DFT results

cubic Hf₆Co₁₆Ge₇ (No. 225)
functional: DFT (r2SCAN)
NN Co–Ge separation: 2.35 Å
NN Hf–Co separation: 2.79 Å